Simulation summary

formula, case, method, ground-state Bader charge of O [e], "Bader atomic charge q(O) in the core-hole final state, hole charge counted [e]", increase in the adsorbate's Bader electron population with the core hole (an overestimate of the charge transfer)
"(-111)-oriented monoclinic HfO2 with a hydroxylated surface holding 2.3 terminal OH, 2.3 bridged OH and 2.3 H2O per square nanometre", "O atom (bonded to H and C, and to Hf of the surface) of intact adsorbed EtOH, adsorbed at an areal density of 0.76/nm²", r2SCAN on r2SCAN+rVV10 geometries, -1.27, -0.79, 0.17